Simulation summary

Q: What does r2SCAN+U+rVV10 give for K2EuCuCl6 (P-1)?
A: The intraband plasma frequency is 0.60 eV, the root mean square (RMS) electron velocity on the Fermi surface is 0.92 ×10⁵ m/s, the electrical resistivity times electron MFP is 144 ×10⁻¹⁶ Ω m², the lowest Drude plasma frequency is 0.12 eV, the ħω_p (max) is 0.83 eV and the ρλ along the most favorable axis is 81.3 ×10⁻¹⁶ Ω m².

Q: What does r2SCAN give for FePt2 intermetallic (No. 71)?
A: The (Vxx − Vyy)/Vzz at the Fe site is 0.17, the EFG tensor eigenvalue Vzz for Pt is 6.13 ×10²¹ V/m² and the (Vxx − Vyy)/Vzz at the Pt site is 0.46.

Q: What does HSE06+SOC give for holes in Ba2Ag2HfSe5 (C2/m)?
A: The highest power factor normalised by the relaxation time at 300 K is 2.9 ×10¹⁰ W/(m K² s).

Q: What does r2SCAN give for the vanadium chromium boride V2CrB2 (No. 127)?
A: The mean-field ordering temperature is 397 K and the Curie–Weiss θ is 397 K.

Task: estimate the r2SCAN+rVV10 result for the silver neptunium bromide Ag2NpBr6 (No. 162).
Answer: V/N 29 A^3/atom

Q: What does r2SCAN+SOC give for Co4Rh5 intermetallic (No. 139)?
A: The magnetocrystalline anisotropy constant is -0.89 MJ/m³ and the magnetic anisotropy ΔE is -0.16 meV per magnetic atom.

Task: estimate the r2SCAN with HSE06 band edges result for a Sn vacancy defect in indium tin oxide In2SnO5 (No. 63).
Answer: number of unpaired electrons (q = +4) 2 and number of unpaired electrons (q = +2) 2

Task: estimate the r2SCAN+SOC result for n-type carriers in KTaB2O6 (No. 31).
Answer: maximum power factor per unit relaxation time (PF/τ) for Seebeck magnitudes ≥ 100 μV/K at 300 K 7.5 ×10¹⁰ W/(m K² s)

Task: estimate the r2SCAN result for the 197Au Mössbauer spectrum of ScAuAl2 (Cmcm).
Answer: ΔEQ(Au) 1.46 mm/s, EFG tensor eigenvalue Vzz for Au 13.6 ×10²¹ V/m² and (Vxx − Vyy)/Vzz at the Au site 0.22

Q: What does r2SCAN give for TaIrB3 (Cmcm)?
A: The (Vxx − Vyy)/Vzz at the Ta site is 0.21, the EFG tensor eigenvalue Vzz for Ir is -10.7 ×10²¹ V/m² and the (Vxx − Vyy)/Vzz at the Ir site is 0.74.

Q: What does HSE06 give for Tl2CeNp2Se6 (C2/m)?
A: The calculated VBM–CBM gap is 1.3 eV.

Task: estimate the r2SCAN+rVV10 result for the rubidium mercury zirconium chloride Rb2HgZrCl6 (No. 148).
Answer: absolute value of the nuclear quadrupole coupling constant of mercury 78.7 MHz and highest nuclear quadrupole resonance frequency of mercury 39.4 MHz